HSE06 gives interstitial H near the a-Al2O3/a-InGa3Zn2O8 interface (0.6 Å into the amorphous Al2O3 from interface 1, bonded to 1 O at charge +1, bonded to 2 O at charge -1) (remark: one site in one model; one charge is only metastable; the H stays a proton, with its electrons on the stack's own atoms; this method missed its lab check) a +1/0 CTL referenced to the VBM of amorphous InGa3Zn2O8 of 5.21 eV, an energy from the +1/0 transition level up to the amorphous InGa3Zn2O8 CBM of -2.35 eV, a +1/0 CTL referenced to the VBM of amorphous Al2O3 of 4.93 eV, an energy from the +1/0 transition level up to the amorphous Al2O3 CBM of 0.50 eV, a +1/-1 CTL referenced to the VBM of amorphous InGa3Zn2O8 of 3.61 eV and an energy from the +1/-1 transition level up to the amorphous InGa3Zn2O8 CBM of -0.75 eV.
HSE06 predicts that oxygen vacancy with 2 incorporated hydrogen atoms near the interface of amorphous HfO2 on amorphous InGa3Zn2O8 (1.4 Å into the amorphous InGa3Zn2O8 from interface 1) (remark: one site in one model; one charge is only metastable; the glass itself may hold the carrier; the passivant doesn't stay bonded at the defect; includes a wider rearrangement of the stack; this method missed its lab check) has a +4/+2 CTL referenced to the VBM of amorphous InGa3Zn2O8 of 3.21 eV.